Formula	Space group	System	Theory	Remark	Result
ordered Sn0.5Si0.5O2	P-42_1m	(1 0 0) facet, 9.1 Å film	SCAN	-	ionization energy 7.77 eV
Nb2VN3	Pmn21	neutral Nb vacancy (site 1 of 2), 24-atom cell, from the pure elements	DFT-r2SCAN	doubtful: it includes the strain energy of another functional's geometry	formation energy 4.74 eV
ordered Ga0.25Al0.75P	Cc	-	GFN1-xTB (tight binding)	-	volume 21.7 Å³ per atom
SnGe6Si	P3m1	-	DFT (LDA)	-	density of states within about 0.4 eV of the Fermi level 0.089 states/eV per atom
Zn-Ga-Al compound ZnGaAl	R-3m	(0001) facet, 20.6 Å film	DFT-PBEsol	-	work function 4.25 eV
willemite-II Si3N4	I-43d	B_Si, 1 in 12	SevenNet-0 (machine-learned potential)	-	substitution energy 2.13 eV
cesium cadmium phosphide (CsCd4P3)	R-3m	(11-20) facet, 6.5 Å film	PBE+D3(BJ)	-	ionization energy 3.82 eV
magnesium telluride (MgTe)	F-43m	V_Te^{0}, 32-atom cell	DFT-PBE	-	mean outward shift of the defect site's first shell of neighbours -0.368 Å; largest shift of a host atom 0.368 Å
ordered In0.5Ga0.5S	P3m1	two-dimensional structure, 1 layer	DFT-HSE06	doubtful	ionization energy 7.09 eV
Mg2Cd4Zn4TeS9	R3m	middle pair	DFT-PBE	doubtful: the cells may differ in a second way, such as a distortion that only some of them made, so their differences needn't come from the stated change	calculated widest gap near the Fermi level 1.369 eV; calculated gap between filled and empty levels 1.369 eV
LaYGeO5	Pc	N_O (site 4 of 10), 1 in 20	DFT-PBE	-	substitution energy 4.83 eV
perovskite YTiO3	Pnma	(100) surface, 11.4 Å film	SevenNet-0 (machine-learned potential)	-	surface energy 0.97 J/m²
rock-salt ZrN	Fm-3m	neutral N vacancy, 32-atom cell	DFT-PBE	-	mean outward shift of the defect site's first shell of neighbours 0.047 Å; largest shift of a host atom 0.047 Å
BiSb3S2Te4	Cm	(010) surface, 4.2 Å film	DFT-PBE	-	surface energy 0.15 J/m²
Pb3Cd3SeS2Te3	Cm	-	DFT-PBE	-	energy of mixing from PbCdSeTe and PbCdSTe in the R3m structure 0.802 meV/atom
tantalum titanium silicide (TaTi3Si4)	Pmmm	-	DFT-PBE	-	lattice constant a 3.589 Å; lattice constant b 4.431 Å; lattice constant c 7.570 Å; density 6.026 g/cm³; mean distance to the nearest neighbour 2.602 Å; mean distance from Ta to its 12 nearest neighbours 2.799 Å